Computed values

The (Zn_Al + Zr_Al) complex in w-aluminium nitride (charge +1, spin 1/2, about Cs symmetry, nucleus: N with 3 Al at 1.85 to 1.88 Å and 1 Zn at 1.96 Å, 3.3 Å from the atom with the most spin, mean of 2 alike) was studied in DFT-HSE06, where its net p spin on the atom (in its PAW sphere) equals 0.040 electrons.
Within DFT-HSE06, the (Si_B + V_B) complex in h-boron nitride (at the measured lattice, charge -1, spin 1/2, about C1 symmetry, nucleus: N with 2 B at 1.40 Å, with the most spin) is found to have a net p spin on the atom (in its PAW sphere) of 0.435 electrons.